Simulation summary

| crystal | space group | case | functional | remark | highest zone-center phonon [cm⁻¹] |
|---|---|---|---|---|---|
| TaMoIr2 | I-4m2 | on the lattice of TaFeIr2 | DFT (PBEsol) | without LO-TO splitting | 249 |